Q: What does HSE06 ΔSCF on r2SCAN+rVV10 geometries give for a Cl atom (in ClMoO2; bonded to Mo) of the adsorbed product of the step MoO2Cl2 → MoO2Cl* + Cl* on bare monoclinic ZrO2(-111) (coverage 0.75 per nm²) (remark: its lab check passed, but had no case like this; the product may have lower forms)?
A: The Cl 2p3/2 core ionization energy (relative to the vacuum level of the surface with no adsorbate, calibrated using one experimental peak) is 204.78 eV.

Q: What does r2SCAN+rVV10 give for the band of the wag of GeH2 bonded to two Si (mixed with the twist of GeH2 bonded to two Si; 2 modes per cell) at the reacting site before the step H* + H* → H2(g) (with one atom from each of two neighbouring top atoms that aren't dimerised (GeH-H and GeH-H); each site atom also has an outer H) on H-terminated Si(001)-(2×1) (in-plane cell area of 2.4 nm²) (remark: not checked against measurements; this method's intensities are noisy on Si and Ge, and weak ones by twofold or more)?
A: The IR band intensity per simulation cell (electric field along the surface normal) is 0.0 km/mol.

Q: What does r2SCAN+rVV10 give for O3 adsorbed on bare cubic TaN(100), distorted (coverage 0.65 per nm², intact) (remark: this method missed its lab check; the thin slab distorts; the surface is metastable, as it has a lower form; at best metastable, as a reacted form is lower in r2SCAN+rVV10)?
A: The adsorption energy (negative if bound) is -6.08 eV.

Q: What does r2SCAN on HSE06 geometries give for a Ga monovacancy neighboring a N monovacancy in GaN (gallium(III) nitride) (charge -1, spin 1/2, about C1 symmetry, nucleus: Ga with 4 N at 1.95 Å, 3.49 Å from the atom with the most spin)?
A: The ⁶⁹Ga quadrupole coupling constant is 1.77 MHz and the atomic spin population (Voronoi partitioning) is -0.002 electrons.

Q: What does PBE0-D3(BJ)//ωB97X-D3(BJ) give for the gas-phase reaction MoO2Br2 + Si(OH)(OSiH3)3 → MoO(OSi(OSiH3)3)(OH)Br2 (second reactant: a molecular model of a lone silanol; surface modeled: silica) (remark: not checked against measurements)?
A: The ΔrH(298 K) is -33.4 kJ mol⁻¹.

Task: estimate the r2SCAN meta-GGA result for (111) cleavage of NaCl (table salt) in Fm-3m (cleaved between atomic layers 1.62 Å apart, one surface Na-terminated and the other Cl-terminated) (remark: may depend on the slab's thickness).
Answer: maximum local magnetic moment at large rigid separation 0.22 Bohr magnetons

Task: estimate the DFT (PBEsol) result for wurtzite AlN co-doped with Ca (33.3% of cation sites) and V (16.7% of cation sites) (cell and ions relaxed to zero stress, one Al24Ca16V8N48 SQS cell, single ferroelectric domain) (remark: not checked against measurements).
Answer: piezoelectric coefficient e33 0.84 C/m², piezoelectric coefficient e31 -0.70 C/m², piezoelectric coefficient e15 -0.43 C/m² and clamped-film piezoelectric coefficient e31,f -1.10 C/m²

Task: estimate the r2SCAN+rVV10 result for the reaction Zr* + 4 F* + 4 HCl(g) → ZrCl4(g) + 4 HF(g) at the added Zr atom (originally bonded to 6 F) on β-ZrF4(100) with one extra ZrF4 unit (surface area of 1.54 nm² per cell) (remark: this method missed its lab check on which materials etch).
Answer: energy change of the overall reaction per etched atom 2.82 eV